Computed values

Within PBEsol, Au2Cu [Cmcm] (+1% biaxial strain in the (001) plane) is found to have a density of electronic states g(E) within roughly 0.2 eV on either side of the Fermi level of 0.283 states/eV per atom, an E(ε) − E(0) of 1.257 meV atom⁻¹ and an average in-plane stress (σ_xx + σ_yy)/2 (tensile > 0) of 1.341 GPa.

Within HSE06, MgCd2Hg2Se5 [I-4m2] (+0.8% biaxial strain in the (001) plane) is found to have a lattice constant a of 4.369 angstrom, a unit cell dimension c of 30.18 angstrom, a mass per unit volume of 6.027 g/cm^3, an average nearest-neighbor distance of 2.646 angstrom, a minimum distance from Cd to its nearest neighbors of 2.665 angstrom and a distance from cadmium to the furthest atom in its first coordination sphere of 2.668 angstrom.

Co₃Pt₅ [No. 65] (opposite spins on successive (100) layers) was studied in r2SCAN, where its net spin moment equals 0.00 μB per atom.

cubic strontium tin oxide ((111)-plane biaxial strain: +3%) was studied in SG4, where its hole effective mass (harmonic mean over directions) equals 1.110 m0, its E(ε) − E(0) equals 20.36 meV atom⁻¹ and its average in-plane stress (σ_xx + σ_yy)/2 (tensile > 0) equals 8.058 GPa.